First-principles data

| crystal | space group | case | functional | remark | ΔH_f [eV atom⁻¹] |
|---|---|---|---|---|---|
| Ba3CaO4 | Cmmm | - | r2SCAN | - | -2.78 |
| HfTaS2Se2 | No. 12 | - | LDA | doubtful: it includes the strain energy of another functional's geometry | -1.27 |
| Ag3Cu3Ga2 | Pmmm | - | BEEF-vdW | - | 0.03 |
| Ti4Mn3Rh | P4/mmm | - | rSCAN | - | -0.34 |
| CsAuC2 | P42/mmc | - | r²SCAN+D3(BJ) | - | 0.14 |
| ordered Ba0.5Sr0.25Ca0.25Se0.75S0.25 | No. 12 | ordered C2/m structure with 50% unlike-atom pairs | optB88-vdW | doubtful: it includes the strain energy of another functional's geometry | -2.18 |
| Zr4Ti2VBi | No. 38 | - | r²SCAN+SOC | - | 0.01 |
| Sc4PSe3 | No. 139 | - | PBEsol | - | -1.70 |
| TiAu2 | P6/mmm | - | optB86b-vdW | - | -0.34 |
| Cu2Ga2Sn | P-3m1 | - | LDA | - | 0.03 |
| La2CoAg | P2/m | - | PET-OMat-S (machine-learned potential) | - | -0.14 |
| MgHfNi4 | No. 216 | - | LDA | - | -0.46 |
| TiWO4 | C2/m | - | PBEsol | - | -2.44 |
| Gd2YMn4Sn4 | No. 71 | - | HSE06 | not the ground state; doubtful: it includes the strain energy of another functional's geometry | -0.36 |
| Nb2Co2GaBi | No. 122 | - | SCAN | doubtful: it includes the strain energy of another functional's geometry | -0.27 |
| TiMo2S3Se3 | No. 8 | - | HSE06+D3(BJ) | - | -1.00 |